Calculated properties

According to r²SCAN, the Ti/Ge(110) interface has an interface energy of -1.49 J m⁻².

According to a dielectric-dependent hybrid with spin–orbit coupling, the La0.5Bi0.5Al0.5Sc0.5O3–KNbO3 heterointerface on La0.5Bi0.5Al0.5Sc0.5O3(001) has a valence band offset (La0.5Bi0.5Al0.5Sc0.5O3 relative to KNbO3) of 0.986 eV, a calculated bandgap of La0.5Bi0.5Al0.5Sc0.5O3 of 3.71 eV and a calculated bandgap of KNbO3 of 2.97 eV.